{"compound": "CoGaMnV(110) surface", "space_group": "No. 215", "method": "r²SCAN", "surface formation energy [J m-2]": 2.07}
{"compound": "In3Ni2Y3(10-10) surface", "space_group": "No. 189", "system": "spin polarisation off", "method": "r²SCAN", "surface formation energy [J m-2]": 1.17}
{"compound": "Sn3Ti2(111) surface", "space_group": "No. 64", "method": "r²SCAN", "E_vac − E_F [eV]": 4.48}
{"compound": "GaMnNi3", "space_group": "No. 71", "method": "r²SCAN", "ρ [g/cc]": 8.61, "ΔE vs. competing phases [meV/atom]": 12, "cohesive energy per atom [eV/atom]": 4.32, "electronic DOS g(E_F) [per eV per atom]": 0.42}
{"compound": "Ta2Te3(0001) surface", "space_group": "No. 194", "method": "r2SCAN+rVV10", "surface formation energy [J m-2]": 0.19}
{"compound": "tetragonal GeS2", "space_group": "I-42d", "system": "(110) surface", "method": "r2SCAN+rVV10", "electron affinity (semilocal DFT) [eV]": 3.77, "ionization energy (IE) calculated with a semilocal XC functional [eV]": 6.59}
{"compound": "Ga2GeTe4", "space_group": "No. 82", "method": "r2SCAN+rVV10", "ρ [g/cc]": 5.20, "ΔE vs. competing phases [meV/atom]": 109, "cohesive energy per atom [eV/atom]": 3.06}
{"compound": "Sc(TeO3)F", "space_group": "P21/m", "system": "(110) surface", "method": "r²SCAN", "surface formation energy [J m-2]": 0.60}
{"compound": "O8SnTi3", "space_group": "No. 10", "method": "HSE06", "volume per atom [Å³ per atom]": 10.7}
{"compound": "BaGe2O5", "space_group": "No. 64", "method": "r²SCAN", "volume per atom [Å³ per atom]": 12.3}
{"compound": "CuO48Si23", "space_group": "No. 5", "method": "r²SCAN", "ρ [g/cc]": 2.69, "ΔE vs. competing phases [meV/atom]": 46, "cohesive energy per atom [eV/atom]": 6.31}
{"compound": "orthorhombic Cl3KMg", "method": "evGW0", "calculated E_gap [eV]": 8.65}
{"compound": "As32Be16Ge8MnSn7", "space_group": "No. 81", "method": "r²SCAN", "shear modulus G [GPa]": 46, "modulus of elasticity [GPa]": 113}
{"compound": "Mg2S2SeZn(110) surface", "space_group": "No. 36", "method": "r²SCAN", "ionization potential (IP) [eV]": 6.65}
{"compound": "V2Al5Ge5", "space_group": "Cmcm", "method": "PBEsol", "incompressibility [GPa]": 106}
{"compound": "IrO3", "space_group": "R-3c", "method": "r²SCAN", "formation energy per atom [eV/atom]": -0.59}